When the Cl_O defect in melt-quenched amorphous InGaZnO4 (quench rate: 270 K/ps) (O site, d(O–Ga) = 1.82, 1.84 Å and d(O–In) = 2.31 Å in the pristine structure, EF = E_CBM, chemical potentials from ½Cl2 and ½O2) is calculated with r2SCAN meta-GGA (remark: a learned potential made the glass; not checked against measurements; one site in one model; may include the glass's own relaxation; includes a lasting rearrangement of the glass), the defect formation energy E^f[X^q] for q = -1 is 3.17 eV.
We ran optB88-vdW//rev-vdW-DF2 on atomic hydrogen adsorbed on ruthenium (0001) with chlorine preadsorbed at 6.9 atoms/nm² (surface cell area 1.02 nm²) (remark: the same calculation in rev-vdW-DF2 missed its lab check on clean surfaces) and found that its formation energy E_f with respect to gaseous H2 is -0.23 eV and its adsorption energy difference from the bare surface (positive if weaker) is 0.33 eV.
We ran r2SCAN+rVV10//rev-vdW-DF2 on Mo(PhMe) adsorbed on Mo(110) (remark: the same calculation in rev-vdW-DF2 missed its lab check) and found that its formation energy with Mo(s), CH4(g) and H2(g) as reference states is 6.18 eV.